DFT results

Task: estimate the r²SCAN on HSE06 geometries result for W_Si in 3C-silicon carbide [F-43m] (3C polytype, charge +1, spin 1/2, about D2d symmetry, nucleus: Si with 4 C at 1.87 to 1.90 Å, 3.13 Å from the atom with the most spin, mean of 8 alike).
Answer: net spin within the atom's Voronoi cell 0.018 electrons

Q: What does HSE give for the Sn_Hf–Ca_Hf center in m-hafnium oxide (charge -1, spin 1/2, about C1 symmetry, nucleus: Hf with 7 O at 2.03 to 2.28 Å, 3.84 Å from the atom with the most spin) (remark: this charge is never the stable one)?
A: The net spin within the atom's Voronoi cell is 0.001 electrons and the site-projected net spin of p character (PAW sphere) is 0.001 electrons.

Q: What does DD-PBE0 on HSE06 geometries give for the Se_Si–N_Si center in diamond cubic silicon (charge 0, spin 1/2, about C3v symmetry, nucleus: Si with 3 Si at 2.33 to 2.35 Å and 1 Se at 2.42 Å, with the most spin, mean of 3 alike) (remark: the cell is far too small for this state; sensitive to the k-mesh)?
A: The net spin within the atom's Voronoi cell is 0.058 electrons.

Q: What does HSE give for W_Zr in monoclinic zirconia (charge -1, spin 3/2, about C1 symmetry, nucleus: W with 6 O at 2.03 to 2.23 Å, part of the defect and with the most spin)?
A: The net spin within the atom's Voronoi cell is 2.235 electrons, the N_s↑ − N_s↓ in the atom's PAW sphere is 0.108 electrons, the site-projected net spin of p character (PAW sphere) is 0.005 electrons, the d-projected spin magnetization within the atom's PAW sphere is 2.084 electrons and the f-electron spin density integrated over the atomic PAW sphere is 0.002 electrons.